DFT results

CoSi (Pnma); PBEsol+DMFT; maximum PM-phase persistent d-shell moment: 0.182 Bohr magnetons; max. d-shell μ<sub>inst</sub>: 1.337 Bohr magnetons; quasiparticle mass enhancement: 1.427
SrRhNiBi2 (P4/nmm); PBEsol+DMFT; maximum PM-phase persistent d-shell moment: 0.120 Bohr magnetons; max. d-shell μ<sub>inst</sub>: 1.114 Bohr magnetons; quasiparticle mass enhancement: 1.179
Sc<sub>6</sub>Ru<sub>4</sub>FeCo (Pmmm), superlattice, 1/1 stacking; PBEsol+DMFT; maximum PM-phase persistent d-shell moment: 1.364 Bohr magnetons; max. d-shell μ<sub>inst</sub>: 2.031 Bohr magnetons; quasiparticle mass enhancement: 1.863
La2PdPtGa2N2 (P21/m), 2 + 2 superlattice; PBEsol+DMFT; maximum PM-phase persistent d-shell moment: 0.005 Bohr magnetons; max. d-shell μ<sub>inst</sub>: 0.743 Bohr magnetons; quasiparticle mass enhancement: 1.004
FeNiPd<sub>3</sub>Au (Pmmm), superlattice, 1/1 stacking; PBEsol+DMFT; maximum PM-phase persistent d-shell moment: 2.949 Bohr magnetons; max. d-shell μ<sub>inst</sub>: 3.062 Bohr magnetons
Ti<sub>2</sub>CuZn<sub>3</sub> (R-3m); PBEsol+DMFT; maximum PM-phase persistent d-shell moment: 0.837 Bohr magnetons; max. d-shell μ<sub>inst</sub>: 1.868 Bohr magnetons; quasiparticle mass enhancement: 1.721
Co2Pt (Pnma); PBEsol+DMFT; maximum PM-phase persistent d-shell moment: 0.988 Bohr magnetons; max. d-shell μ<sub>inst</sub>: 1.700 Bohr magnetons; quasiparticle mass enhancement: 2.419
MnAsTe<sub>2</sub> (R-3m), superlattice, 2/2 stacking; PBEsol+DMFT; maximum PM-phase persistent d-shell moment: 3.764 Bohr magnetons; max. d-shell μ<sub>inst</sub>: 3.871 Bohr magnetons
AlCo<sub>2</sub> (Fd-3m); PBEsol+DMFT; maximum PM-phase persistent d-shell moment: 0.365 Bohr magnetons; max. d-shell μ<sub>inst</sub>: 1.469 Bohr magnetons; quasiparticle mass enhancement: 1.642
VSn (P6/mmm); PBEsol+DMFT; maximum PM-phase persistent d-shell moment: 0.487 Bohr magnetons; max. d-shell μ<sub>inst</sub>: 1.982 Bohr magnetons; quasiparticle mass enhancement: 1.565
MnSeS (P3m1), superlattice, 1/1 stacking; PBEsol+DMFT; maximum PM-phase persistent d-shell moment: 3.000 Bohr magnetons; max. d-shell μ<sub>inst</sub>: 3.262 Bohr magnetons
Ti<sub>2</sub>Co<sub>4</sub>CuRh (P4/mmm), superlattice, 1/1 stacking; PBEsol+DMFT; maximum PM-phase persistent d-shell moment: 0.320 Bohr magnetons; max. d-shell μ<sub>inst</sub>: 1.622 Bohr magnetons; quasiparticle mass enhancement: 1.562
Co4PdPtNi6 (P3m1), 1 + 1 superlattice; PBEsol+DMFT; maximum PM-phase persistent d-shell moment: 1.337 Bohr magnetons; max. d-shell μ<sub>inst</sub>: 1.796 Bohr magnetons; quasiparticle mass enhancement: 2.836
Sc2HfTiRu2Co2 (P4mm), 1 + 1 superlattice; PBEsol+DMFT; maximum PM-phase persistent d-shell moment: 0.258 Bohr magnetons; max. d-shell μ<sub>inst</sub>: 1.576 Bohr magnetons; quasiparticle mass enhancement: 1.434
ordered TiFeNiGa<sub>0.5</sub>Al<sub>0.5</sub> (P-4m2); PBEsol+DMFT; maximum PM-phase persistent d-shell moment: 0.520 Bohr magnetons; max. d-shell μ<sub>inst</sub>: 1.731 Bohr magnetons; quasiparticle mass enhancement: 1.612
ordered Fe<sub>3</sub>Si<sub>0.5</sub>Ge<sub>0.5</sub> (Pm-3), superlattice, 1/1 stacking; PBEsol+DMFT; maximum PM-phase persistent d-shell moment: 1.335 Bohr magnetons; max. d-shell μ<sub>inst</sub>: 2.120 Bohr magnetons; quasiparticle mass enhancement: 3.116
TiNb (Pmmn); PBEsol+DMFT; maximum PM-phase persistent d-shell moment: 0.314 Bohr magnetons; max. d-shell μ<sub>inst</sub>: 1.766 Bohr magnetons; quasiparticle mass enhancement: 1.202
MoS<sub>2</sub> (R-3m); PBEsol+DMFT; maximum PM-phase persistent d-shell moment: 0.059 Bohr magnetons; max. d-shell μ<sub>inst</sub>: 1.763 Bohr magnetons; quasiparticle mass enhancement: 1.086
Co4LiGaGe2 (P4/mmm), 1 + 1 superlattice; PBEsol+DMFT; maximum PM-phase persistent d-shell moment: 0.194 Bohr magnetons; max. d-shell μ<sub>inst</sub>: 1.362 Bohr magnetons; quasiparticle mass enhancement: 1.479
B11 TiAg (P4/nmm); PBEsol+DMFT; maximum PM-phase persistent d-shell moment: 0.094 Bohr magnetons; max. d-shell μ<sub>inst</sub>: 1.674 Bohr magnetons; quasiparticle mass enhancement: 1.134
ordered Mo<sub>0.5</sub>W<sub>0.5</sub>Si<sub>0.5</sub>Ge<sub>1.5</sub> (Amm2), superlattice, 1/1 stacking; PBEsol+DMFT; maximum PM-phase persistent d-shell moment: 0.041 Bohr magnetons; max. d-shell μ<sub>inst</sub>: 1.695 Bohr magnetons; quasiparticle mass enhancement: 1.036
CsRhS<sub>2</sub> (R-3m); PBEsol+DMFT; maximum PM-phase persistent d-shell moment: 0.018 Bohr magnetons; max. d-shell μ<sub>inst</sub>: 1.171 Bohr magnetons
HfTiAg2 (P4mm), 1 + 1 superlattice; PBEsol+DMFT; maximum PM-phase persistent d-shell moment: 0.091 Bohr magnetons; max. d-shell μ<sub>inst</sub>: 1.649 Bohr magnetons; quasiparticle mass enhancement: 1.077
Mg<sub>4</sub>CoCu<sub>3</sub> (P4/mmm); PBEsol+DMFT; maximum PM-phase persistent d-shell moment: 0.625 Bohr magnetons; max. d-shell μ<sub>inst</sub>: 1.381 Bohr magnetons; quasiparticle mass enhancement: 1.667